Computed values

crystal	case	theory	remark	result
splitting of SiI2N(CH3)2* into N(CH3)2* and SiI2* on the C54-TiSi2(111) surface with silicon as the outermost layer	-	harmonic transition-state theory on r2SCAN+rVV10//rev-vdW-DF2	the same calculation in rev-vdW-DF2 missed its lab check on barriers	log10 k_fwd (s⁻¹) at 200 °C 7.1; log10 k_fwd (s⁻¹) at 300 °C 8.3; log10 k_fwd (s⁻¹) at 400 °C 9.1; log10 of the reverse rate constant in s⁻¹ at 300 °C, per site at unit coverages 9.6
Si3H8* + Br* -> SiH3SiH2SiH2* + HBr* step on the Si-terminated tetragonal WSi2(112) slab	-	harmonic transition-state theory on rev-vdW-DF2	this method missed its lab check on barriers	log10 of the site-normalized forward rate constant in s⁻¹ at unit coverages, 200 °C -0.9; log10 of the site-normalized forward rate constant in s⁻¹ at unit coverages, 300 °C 1.3; log10 of the site-normalized forward rate constant in s⁻¹ at unit coverages, 400 °C 2.9; log10 of the reverse rate constant in s⁻¹ at 300 °C, per site at unit coverages 6.6
cyclo[CCHCHCHCHCH]* -> CHCHCHCHCHC* on N/Ti-terminated TiN(100)	-	harmonic transition-state theory on RPBE//rev-vdW-DF2	-	log10 k_fwd (s⁻¹) at 200 °C -19.1; log10 k_fwd (s⁻¹) at 300 °C -13.7; log10 k_fwd (s⁻¹) at 400 °C -9.9; log10 of the reverse rate constant in s⁻¹ at 300 °C 9.3
the reaction Ir(Me-amd)(CO)2* → Ir(Me-amd)(CO)* + CO* on Ir(111)	Me-amd: N,N'-dimethylacetamidinate	harmonic transition-state theory on RPBE//rev-vdW-DF2	-	log10 k_fwd (s⁻¹) at 200 °C 0.9; log10 k_fwd (s⁻¹) at 300 °C 2.3; log10 k_fwd (s⁻¹) at 400 °C 3.4; log10 of the reverse rate constant in s⁻¹ at 300 °C, per site at unit coverages 5.5; log10 γ at 300 °C, γ = reaction probability per gas-surface collision -4.1
reaction RuO(cymene)* → Ru(cymene)* + O* on Ru(10-15)	cymene: p-cymene	harmonic transition-state theory on RPBE//rev-vdW-DF2	a bond is so stretched that an adsorbate may be little more than its pieces; the barrier may be far too high, as the path may not begin at the reactant's lowest pose	log10 k_fwd (s⁻¹) at 200 °C 8.0; log10 k_fwd (s⁻¹) at 300 °C 9.0; log10 k_fwd (s⁻¹) at 400 °C 9.6
loss of one F atom from adsorbed SiCl2F to the Ni/Si-terminated NiSi(111) surface, leaving SiCl2* and F*	-	harmonic transition-state theory on r2SCAN+rVV10//rev-vdW-DF2	the same calculation in rev-vdW-DF2 missed its lab check on barriers	log10 k_fwd (s⁻¹) at 200 °C 5.8; log10 k_fwd (s⁻¹) at 300 °C 7.0; log10 k_fwd (s⁻¹) at 400 °C 7.8; log10 of the reverse rate constant in s⁻¹ at 300 °C, per site at unit coverages 2.3
dissociation of adsorbed CH3NH into adsorbed CH2NH and H on Mo/N-terminated β-Mo2N(001)	-	harmonic transition-state theory on RPBE//rev-vdW-DF2	-	log10 k_fwd (s⁻¹) at 200 °C 3.5; log10 k_fwd (s⁻¹) at 300 °C 5.0; log10 k_fwd (s⁻¹) at 400 °C 6.1; log10 of the reverse rate constant in s⁻¹ at 300 °C, per site at unit coverages 3.2
the reaction Al(CH3CH(CH2)CH3)* → Al* + CH3CH(CH2)CH3* on Al-terminated Al3Ti(110)	-	harmonic transition-state theory on r2SCAN+rVV10//rev-vdW-DF2	the same calculation in rev-vdW-DF2 missed its lab check on barriers	log10 k_fwd (s⁻¹) at 200 °C -0.3; log10 k_fwd (s⁻¹) at 300 °C 1.9; log10 k_fwd (s⁻¹) at 400 °C 3.6; log10 of the reverse rate constant in s⁻¹ at 300 °C, per site at unit coverages 7.2
the reaction AlH(CH3)2Cl* + CoCl* → AlH(CH3)Cl* + Co(CH3)Cl* on Al/Co-terminated CoAl(110)	-	harmonic transition-state theory on rev-vdW-DF2	this method missed its lab check on barriers; the program warned about an electronic state; a lower minimum lies just before the saddle; only an estimate, as no saddle converged; further bonds break past the saddle	log10 of the site-normalized forward rate constant in s⁻¹ at unit coverages, 200 °C 4.7; log10 of the site-normalized forward rate constant in s⁻¹ at unit coverages, 300 °C 5.8; log10 of the site-normalized forward rate constant in s⁻¹ at unit coverages, 400 °C 6.7
OBO(ads) → BO(ads) + O(ads) on the Rh(111) surface	-	harmonic transition-state theory on r2SCAN+rVV10//rev-vdW-DF2	the same calculation in rev-vdW-DF2 missed its lab check on barriers; the slab's lower magnetic state isn't used	log10 k_fwd (s⁻¹) at 200 °C -2.3; log10 k_fwd (s⁻¹) at 300 °C 0.3; log10 k_fwd (s⁻¹) at 400 °C 2.1; log10 of the reverse rate constant in s⁻¹ at 300 °C, per site at unit coverages 4.8
Mo(CH2CHCH2)2* + O* → Mo(CH2CHCH2)* + CH2CH(CH2)O* step on the (110) surface of Mo	-	harmonic transition-state theory on RPBE//rev-vdW-DF2	only an estimate, as no saddle converged	log10 of the site-normalized forward rate constant in s⁻¹ at unit coverages, 200 °C -15.4; log10 of the site-normalized forward rate constant in s⁻¹ at unit coverages, 300 °C -10.5; log10 of the site-normalized forward rate constant in s⁻¹ at unit coverages, 400 °C -7.0; log10 of the reverse rate constant in s⁻¹ at 300 °C, per site at unit coverages 8.8
the reaction SiI2N(C(CH3)(NCH3))(CH3)* → Me-amd* + SiI2* on Si-terminated MnP-type RhSi(011) (axes b < a < c)	Me-amd: N,N'-dimethylacetamidinate	harmonic transition-state theory on RPBE//rev-vdW-DF2	-	log10 k_fwd (s⁻¹) at 200 °C 6.8; log10 k_fwd (s⁻¹) at 300 °C 7.8; log10 k_fwd (s⁻¹) at 400 °C 8.5; log10 of the reverse rate constant in s⁻¹ at 300 °C, per site at unit coverages 1.7
dissociation of adsorbed TaBr4 into TaBr3* and Br* on Si-terminated TaSi2(10-12)	-	harmonic transition-state theory on rev-vdW-DF2	this method missed its lab check on barriers	log10 k_fwd (s⁻¹) at 200 °C 12.0; log10 k_fwd (s⁻¹) at 300 °C 12.0; log10 k_fwd (s⁻¹) at 400 °C 12.1
formation of Ta(NH)F3* and HF* from Ta(NH)F4* and H* on the nitrogen-terminated (10-11) facet of ε-TaN	-	harmonic transition-state theory on optB88-vdW//rev-vdW-DF2	the same calculation in rev-vdW-DF2 missed its lab check on barriers; only an estimate, as no saddle converged; a reactant or product has no intact minimum	log10 of the site-normalized forward rate constant in s⁻¹ at unit coverages, 200 °C -13.9; log10 of the site-normalized forward rate constant in s⁻¹ at unit coverages, 300 °C -9.0; log10 of the site-normalized forward rate constant in s⁻¹ at unit coverages, 400 °C -5.6
RuF2* → RuF* + F* on Ru/Si-terminated RuSi(110) with the CsCl structure	-	harmonic transition-state theory on optB88-vdW//rev-vdW-DF2	the same calculation in rev-vdW-DF2 missed its lab check on barriers	log10 k_fwd (s⁻¹) at 200 °C 9.5; log10 k_fwd (s⁻¹) at 300 °C 10.2; log10 k_fwd (s⁻¹) at 400 °C 10.7; log10 of the reverse rate constant in s⁻¹ at 300 °C, per site at unit coverages 1.9
the reaction ring-C6* → chain-C6* on Al-terminated RuAl(100)	chain-C6: a chain of bare carbon atoms, ring-C6: a ring of bare carbon atoms	harmonic transition-state theory on RPBE//rev-vdW-DF2	-	log10 k_fwd (s⁻¹) at 200 °C 11.2; log10 k_fwd (s⁻¹) at 300 °C 11.6; log10 k_fwd (s⁻¹) at 400 °C 11.8; log10 of the reverse rate constant in s⁻¹ at 300 °C -7.8
reaction chd* → cyclo[CH2CHCHCHCHCH]* + H* on Al-terminated γ-TiAl(110)	chd: 1,3-cyclohexadiene	harmonic transition-state theory on r2SCAN+rVV10//rev-vdW-DF2	the same calculation in rev-vdW-DF2 missed its lab check on barriers; the slab's lower magnetic state isn't used	log10 k_fwd (s⁻¹) at 200 °C 5.3; log10 k_fwd (s⁻¹) at 300 °C 6.5; log10 k_fwd (s⁻¹) at 400 °C 7.3; log10 of the reverse rate constant in s⁻¹ at 300 °C, per site at unit coverages 3.6; log10 γ at 300 °C, γ = reaction probability per gas-surface collision -4.0
reaction CH* → C* + H* on Mo/Si-terminated tetragonal MoSi2(110)	-	harmonic transition-state theory on optB88-vdW//rev-vdW-DF2	the same calculation in rev-vdW-DF2 missed its lab check on barriers	log10 k_fwd (s⁻¹) at 200 °C -3.0; log10 k_fwd (s⁻¹) at 300 °C -0.1; log10 k_fwd (s⁻¹) at 400 °C 1.9; log10 of the reverse rate constant in s⁻¹ at 300 °C, per site at unit coverages 5.7
loss of one I atom from adsorbed Al(CH3)3I to the Al/Sc-terminated Al3Sc(111) surface, leaving Al(CH3)3* and I*	-	harmonic transition-state theory on optB88-vdW//rev-vdW-DF2	the same calculation in rev-vdW-DF2 missed its lab check on barriers; an adsorbate has partly split	log10 k_fwd (s⁻¹) at 200 °C 11.0; log10 k_fwd (s⁻¹) at 300 °C 11.2; log10 k_fwd (s⁻¹) at 400 °C 11.3
reaction Si(CH3)(OC(CH3)(CHC(CH3)(O)))* → acac* + SiCH3* on Cu(111)	acac: acetylacetonate	harmonic transition-state theory on RPBE//rev-vdW-DF2	-	log10 k_fwd (s⁻¹) at 200 °C 4.0; log10 k_fwd (s⁻¹) at 300 °C 5.5; log10 k_fwd (s⁻¹) at 400 °C 6.5; log10 of the reverse rate constant in s⁻¹ at 300 °C, per site at unit coverages 8.4
dissociation of adsorbed CHNH into CNH* and H* on Si-terminated Mo5Si3(110)	-	harmonic transition-state theory on rev-vdW-DF2	this method missed its lab check on barriers; the barrier may be too low, as DFT didn't follow the whole path; a much lower path may exist	log10 k_fwd (s⁻¹) at 200 °C 2.3; log10 k_fwd (s⁻¹) at 300 °C 4.5; log10 k_fwd (s⁻¹) at 400 °C 6.1; log10 of the reverse rate constant in s⁻¹ at 300 °C, per site at unit coverages 5.8
CF2CCHC(CF2)OH(ads) → CF2CCHC(CF2)O(ads) + H(ads) on Al-terminated θ-phase CuAl2(001)	-	harmonic transition-state theory on optB88-vdW//rev-vdW-DF2	the same calculation in rev-vdW-DF2 missed its lab check on barriers	log10 k_fwd (s⁻¹) at 200 °C 6.0; log10 k_fwd (s⁻¹) at 300 °C 7.2; log10 k_fwd (s⁻¹) at 400 °C 8.1; log10 of the reverse rate constant in s⁻¹ at 300 °C, per site at unit coverages -2.1; log10 γ at 300 °C, γ = reaction probability per gas-surface collision 0.0
the reaction CH3CH2CH3* → CH3CH2CH2* + H* on W(110)	-	harmonic transition-state theory on rev-vdW-DF2	this method missed its lab check on barriers	log10 k_fwd (s⁻¹) at 200 °C 6.4; log10 k_fwd (s⁻¹) at 300 °C 7.4; log10 k_fwd (s⁻¹) at 400 °C 8.1; log10 of the reverse rate constant in s⁻¹ at 300 °C, per site at unit coverages 0.9; log10 γ at 300 °C, γ = reaction probability per gas-surface collision -4.7
CHOH* → CH* + OH* on Al/Ir-terminated IrAl(110)	-	harmonic transition-state theory on r2SCAN+rVV10//rev-vdW-DF2	the same calculation in rev-vdW-DF2 missed its lab check on barriers	log10 k_fwd (s⁻¹) at 200 °C 7.8; log10 k_fwd (s⁻¹) at 300 °C 8.7; log10 k_fwd (s⁻¹) at 400 °C 9.3; log10 of the reverse rate constant in s⁻¹ at 300 °C, per site at unit coverages 5.3
CCHCHCHC(ads) → CHCHC(ads) + CHC(ads) on Al3Ta(110) with Al termination	-	harmonic transition-state theory on optB88-vdW//rev-vdW-DF2	the same calculation in rev-vdW-DF2 missed its lab check on barriers	log10 k_fwd (s⁻¹) at 200 °C -2.4; log10 k_fwd (s⁻¹) at 300 °C 0.3; log10 k_fwd (s⁻¹) at 400 °C 2.2; log10 of the reverse rate constant in s⁻¹ at 300 °C, per site at unit coverages 3.8
Ni(CO)2(ads) → Ni(CO)(ads) + CO(ads) on NiSi2(111) with Si termination	-	harmonic transition-state theory on rev-vdW-DF2	this method missed its lab check on barriers	log10 k_fwd (s⁻¹) at 200 °C 4.8; log10 k_fwd (s⁻¹) at 300 °C 6.2; log10 k_fwd (s⁻¹) at 400 °C 7.1; log10 of the reverse rate constant in s⁻¹ at 300 °C, per site at unit coverages 9.8